We ran HSE06 on r²SCAN geometries on an O atom (bonded to 1 Ga and 3 Zn; to 4 Zn without the defect; 3.03 Å from the defect) at an O vacancy (charge +2; the missing O was bonded to 2 Ga and 1 Zn; nearest metals Zn at 2.5 Å, Ga at 2.9 Å, Ga at 2.9 Å, Zn at 2.9 Å and Ga at 3.1 Å) in amorphous Ga-Zn-O with Ga:Zn = 1:1 (remark: such values missed their lab check; a learned potential made the glass; includes a lasting rearrangement of the glass) and found that its ¹⁷O quadrupolar coupling constant C_Q is 3.41 MHz.